Simulation summary

HgPt2Se3 (mercury platinum selenide) (space group P-3m1, trigonal), relaxed using the r2SCAN functional / r2SCAN / average Fermi velocity: 5.23 ×10⁵ m/s